[r²SCAN+SOC] CsCl-type CdAg (remark: not checked against measurements; the lattice has imaginary phonons at 295 K in one or more functionals): ρ₀ × λ, isotropic constant electron mean free path = 9.09 ×10⁻¹⁶ Ω m²
[HSE06] bixbyite In2O3 (Ia-3), Os on In's site, in its lowest form at each charge (remark: the supercell may bias an open shell's anisotropy; not checked against measurements): formation enthalpy change ΔHf of the defect (q = +1, EF = E_VBM) at -1.5% hydrostatic volumetric strain = -81 meV, formation enthalpy change ΔHf of the defect (q = +1, EF = E_VBM) at +1.5% hydrostatic volumetric strain = 79 meV, E_f(ε) − E_f(0) for charge state q = +1 with EF at the VBM, biaxial strain ε = -2% in the (001) plane, most favorable orientation = -102 meV, E_f(ε) − E_f(0) for charge state q = +1 with EF at the VBM, biaxial strain ε = +2% in the (001) plane, most favorable orientation = 95 meV, change in defect formation energy at -1% strain under uniaxial stress along [110] for charge state +1, most favorable orientation, Fermi level at the VBM = -20 meV, change in defect formation energy at +1% strain under uniaxial stress along [110] for charge state +1, most favorable orientation, Fermi level at the VBM = 9 meV